First-principles data

| compound | space group | case | functional | result |
|---|---|---|---|---|
| PON | I212121 | (001) surface | r²SCAN | surface energy per unit area 1.42 J/m² |
| chlormanganokalite (potassium hexachloromanganate(II)) | - | - | r2SCAN+U+rVV10 | formation energy from the elements -2.10 eV atom⁻¹ |
| Rb4Pb3Sn | I-4, tetragonal | - | r2SCAN+rVV10 | calculated smallest valence-to-conduction band separation at the same k-point 0.86 eV |
| Sc3Ag | Imma | - | r²SCAN | crystal density 4.53 g/cm^3; E_coh per atom 3.86 eV atom⁻¹; density of states at the Fermi level 0.349 per eV per atom |